Within LAK on r2SCAN geometries, an O atom (bonded to 2 In and 1 Ga; 3.93 Å from the defect) at interstitial H (charge -1; as a hydroxyl; nearest metals In at 2.4 Å, In at 2.5 Å, In at 2.6 Å, Ga at 2.9 Å and In at 2.9 Å) in amorphous indium gallium oxide with an atomic In:Ga ratio of 3:1 (remark: such values missed their lab check; a learned potential made the glass; it may ionize in a larger cell; metals trap two of the electrons, and in HSE06 such forms are almost never as stable as charge +1; the sign means little, as η is near 1) is found to have a quadrupole coupling C_Q of ¹⁷O of -2.98 MHz.

The reaction C2H3O2* + H* → AcOH at a full inhibitor layer of acetic acid (bound by AcOH + OH* → C2H3O2* + H2O; 3.4 per nm²) on a-SiO2 slab with 4.1 surface OH per nm² (1.45 nm² cell) was studied in optB88-vdW//r2SCAN+rVV10 (remark: r2SCAN+rVV10 missed its lab check on layers' densities and losses; one patch of a glass that a learned potential made; the slab has a lower form), where its activation barrier equals 1.38 eV, its reaction energy (to the adsorbed products) equals 0.78 eV, its reaction energy (to the separated products) equals 1.64 eV and its desorption energy of the gaseous product equals 0.86 eV.

Ti at the Σ5 [001] symmetric tilt grain boundary with (210) boundary plane in fcc Rh (1.24 solute atoms per nm²) was studied in RPBE (remark: the same calculation in r2SCAN missed its lab check), where its segregation energy from its most stable site in bulk Rh (negative if bound) (most stable site) equals -0.07 eV.

single Ga atom on freestanding pristine monolayer 1T-SnS2 (where it lands) was studied in r2SCAN+rVV10 (remark: the spin state depends on the k-mesh), where its Hirshfeld moment of Ga equals 0.08 μB and its net spin moment equals 1 μB.